Simulation summary

According to r²SCAN+rVV10, the tetragonal AgInS2 (312) surface has a surface energy σ of 0.67 J/m^2.